Compound	Case	Theory	Remark	log10 of the forward rate constant in s⁻¹ at 200 °C	log10 of the forward rate constant in s⁻¹ at 300 °C	log10 of the forward rate constant in s⁻¹ at 400 °C
the reaction Mo((CH3)3CN)2(N(CH3)2)2* → Mo(CH3C(CH2)(CH3)N)((CH3)3CN)(N(CH3)2)2* + H* on Mo(321) precovered with 7.8 O per nm²	1.67 nm² cell	harmonic transition-state theory on r2SCAN+rVV10//rev-vdW-DF2	the same calculation in rev-vdW-DF2 missed its lab check on clean surfaces' barriers; the layer rearranges into a higher form than its reference, and a lower one may exist; it may split as it lands; may be too fast, as any rise to the separated fragments isn't counted	5.6	6.9	7.8
the reaction Rh(C2H4)2(Cp)* → Rh(C2H4)2* + (Cp)* on Rh(211) precovered with 7.9 NH per nm²	1.78 nm² cell	harmonic transition-state theory on optB88-vdW//rev-vdW-DF2	the same calculation in rev-vdW-DF2 missed its lab check on clean surfaces' barriers; may be too fast, as any rise to the separated fragments isn't counted	0.0	1.8	3.1